Calculations on the (001) surface plane of B20 nickel monosilicide (9.0 Å slab) with LDA yield an average DOS within approximately ±0.2 eV of the Fermi level of 0.340 states/eV per atom.
Calculations on the (100) surface plane of Mg3 O5 Zn2 in C2/m, monoclinic (4.3 Å slab) with SevenNet-0 (machine-learned potential) yield a surface formation energy of 2.20 J/m^2.
Calculations on an ultrathin sheet of tantalum(IV) sulfide in R3̄m, rhombohedral (thickness of 2 layers) with PBE+D3(BJ) yield an energy of cleavage of 0.61 J/m^2.
With PBE+D3(BJ), we obtain for an I_Se center (site 1 of 4) in Hf3 Se8 Zr1 in P3̄m1, trigonal (12.5% I-doped) an a-axis length of 3.724 Å, a c-axis lattice parameter of 24.80 Å, a mean dopant–neighbour distance over the 3 closest atoms of 2.942 Å and an atomic volume change ΔΩ/Ω0 of 2.286 %.
Calculations on the (001) surface plane of Ge1 Ni1 Pt1 Si1 in P2₁, monoclinic (14.1 Å slab) with LDA yield a surface formation energy of 1.43 J/m^2.
Calculations on a vanadium-for-titanium substitution (site 3 of 4) in Al2 C3 Nb1 Ti4 in R3m, rhombohedral (25% V-doped) with PBEsol yield an average DOS within approximately ±0.4 eV of the Fermi level of 0.405 states/eV per atom.
With PBEsol, we obtain for MgSnAs2 in R3m a lowest optical phonon frequency at Γ (imaginary shown as negative) of 45.04 cm^-1.
With LDA, we obtain for the (010) surface plane of Cd1 Mn1 Te3 Zn1 in Imm2, orthorhombic (6.6 Å slab) a maximum atom-resolved spin moment of 4.592 μ_B.
With PBE, we obtain for the (100) surface of Ta6C5Si in C2/m (4.9 Å film) a mean nearest-neighbor separation of 2.178 Å, a film thickness t from the outermost nuclear positions of 3.141 Å and a shortest interatomic distance d_min of 2.076 Å.
Calculations on S1 Se3 Sn2 in R3̄m, rhombohedral with SevenNet-l3i5 (machine-learned potential) yield a polycrystalline shear modulus in the Voigt-Reuss-Hill approximation of 14.30 GPa, an E_VRH of 36.81 GPa, a highest Gamma-point phonon wavenumber of the calculated cell of 274.1 cm^-1, a SnS₂–SnSe₂ mixing energy (Fd3̄m endmembers as reference) of 5.179 meV atom⁻¹, a Poisson's ratio (Voigt–Reuss–Hill average) of 0.287 and a longitudinal acoustic velocity (polycrystalline average) of 3.068 km s⁻¹.
Calculations on a neutral Ag_Au center (next to 6 Ag and 6 Au) in Ag3 Au3 In2 in P2, monoclinic (32-atom cell, μi = μi(pure element)) with optB88-vdW (remark: doubtful: it includes the strain energy of another functional's geometry) yield a formation energy of -0.04 eV.
With HSE06, we obtain for a sheet of alpha-HgI2 in P42/nmc (3 layers) an electron affinity of 4.32 eV.
With PBE+D3(BJ), we obtain for the (100) surface plane of rutile germania in P4₂/mnm, tetragonal (11.2 Å slab) an electron affinity of 6.47 eV.
Calculations on a neutral V_Y center (site 1 of 2) in cubic yttria (40-atom supercell, Y-rich conditions) with SevenNet-l3i5+D3(BJ) (machine-learned potential) yield a formation energy of 14.06 eV.
With LDA, we obtain for a neutral V_B center (site 2 of 2) in B4 Ge1 Li1 in Pmmm, orthorhombic (24 atoms/cell) an average DOS within approximately ±0.4 eV of the Fermi level of 0.220 states/eV per atom.
Calculations on a Fe_Si center (site 1 of 4) in Ge1 N4 Si2 in Pm, monoclinic (1 out of 8) with PBEsol yield a substitution energy of 5.13 eV.